Calculated properties

According to r2SCAN meta-GGA, an ordered In0.5Al0.5Sb(1 0 0) slab [P-4m2] (15.7 Å film) has a computed Eg (direct) of 0.992 eV.
According to DFT-LDA, a sheet of NbSe2Cl2 [P-1] (2 layers) has a computed Eg (direct) of 1.071 eV.
At the DFT-LDA level, the (100) surface of KAg2VO4 [I-42m] (11.6 Å film) shows a computed Eg (direct) of 1.095 eV.
At the HISS level, Zn2TaN3 [Cmc21] shows a computed Eg (direct) of 4.211 eV.
According to HSE06 hybrid DFT, the (110) surface of RbKCdO2 [I4mm] (8.5 Å film) has a computed Eg (direct) of 3.062 eV.
According to DFT-LDA, a Li2O(0 0 1) slab [P42/mnm] (4.6 Å film) has a computed Eg (direct) of 2.835 eV.
At the HISS level, a ZnInNO(1 0 0) slab [Pca21] (5.9 Å film) shows a computed Eg (direct) of 2.376 eV.
At the HSE06 hybrid DFT level, a BaIrO5(0 1 0) slab [P-1] (11.6 Å film) (remark: doubtful) shows a computed Eg (direct) of 0.427 eV.
According to HSEsol, β-LiAlH4 has a computed Eg (direct) of 4.849 eV.
According to HSE06 hybrid DFT, CaZrO3 [R3c] has a computed Eg (direct) of 6.172 eV and a hole effective mass (harmonic mean over directions) of 2.322 m0.
According to HSE06 hybrid DFT, an ordered Sc0.2In0.8N(0 1 0) slab [Cm] (5.3 Å film) has a computed Eg (direct) of 1.456 eV.
According to HSE06 hybrid DFT, a (010) film of Li2TlCl3 (about 8 Å thick (on the ordered crystal's own axes), with Cs for the outermost Tl) has a computed Eg (direct) of 5.309 eV.
According to HSE06 hybrid DFT, a TaIrO4(0 0 1) slab [C2/m] (12.7 Å film) has a computed Eg (direct) of 1.853 eV.
At the r2SCAN+D3(BJ) level, an atomically thin sheet of ordered Hf0.6Zr0.4SSe [Cm] (1 layer) shows a computed Eg (direct) of 1.055 eV.
According to HSE03, InGaS2 [Cm] has a computed Eg (direct) of 2.656 eV.
According to mBEEF, CuAl2Se3I [Cm] has a computed Eg (direct) of 1.826 eV.